According to GGA-PBE, ZnSiN2 (space group P3m1) (-1% biaxial strain in the (10-10) plane) has a calculated smallest direct gap of 0.625 eV.

At the PBEsol+D3 level, CuAlSe2 (space group R-3m) shows an elastic constant C11 of 100.3 GPa, an elastic constant C12 of 30.44 GPa, an elastic constant C13 of 37.23 GPa, an elastic constant C33 of 260.9 GPa and an elastic constant C44 of -4.37 GPa.

According to DFT-LDA, OsAl2 (space group I4/mmm) has a calculated smallest direct gap of 1.190 eV.

At the GGA-PBEsol level, LaScO3 (space group P-6m2) shows an energy of formation of -3.3 eV per atom.